{"compound": "hydroxylated α-cristobalite SiO2(101) (single silanols, 4.9 OH/nm²)", "system": "band of the symmetric C-H stretch of CH3 bonded to C (2 modes per cell) at the reacting site after the step O-H* + Ru(EtCp)(dmpd) → O-Ru(dmpd)* + EtCpH (dmpd = 2,4-dimethylpentadienyl), 1.6 nm² cell", "method": "rev-vdW-DF2", "remark": "not checked against measurements; the product may have lower forms", "out-of-plane IR intensity per cell [km/mol]": 11}